Computed values

MS2 predicts that WMo$_{3}$S$_{2}$Te$_{6}$ in Imm2 (ε$_{biax}$ = +1% in the (010) plane) has a calculated smallest direct gap of 0.485 eV.

HSE06 predicts that Zn$_{4}$SSePo$_{2}$ in I$\bar{4}$2m (under uniaxial strain of +3% in the [110] direction) has a calculated smallest direct gap of 0.873 eV.

HSE06+D3 predicts that the yttrium bromide YBr$_{3}$ in R$\bar{3}$ has a calculated smallest direct gap of 5.409 eV, a shear modulus (Hill average) of 4.49 GPa, a Young's modulus (Hill average) of 11.60 GPa, an elastic constant C11 of 26.09 GPa, an elastic constant C12 of 12.40 GPa and an elastic constant C13 of 1.96 GPa.

LDA gives PbCd$_{3}$SSe$_{3}$ in P3m1 a calculated smallest direct gap of 1.031 eV.

AM05 gives Ge$_{4}$SnSTe$_{2}$Se$_{2}$ in C2/m a calculated smallest direct gap of 0.175 eV.

PBEsol predicts that the barium lanthanum lutetium oxide Ba$_{3}$La$_{3}$LuO$_{9}$ in R3 has a calculated smallest direct gap of 2.970 eV.

HSE06+D3 gives CBr$_{2}$Se$_{4}$ in Pna2$_{1}$ (under uniaxial strain of +1.5% in the [010] direction) a calculated smallest direct gap of 2.686 eV, an energy relative to the unstrained cell of -0.012 meV/atom and a uniaxial stress, positive in tension of 0.075 GPa.

r²SCAN gives Cu$_{3}$AgHf$_{2}$S$_{4}$Se$_{2}$ in P1 a calculated smallest direct gap of 1.075 eV.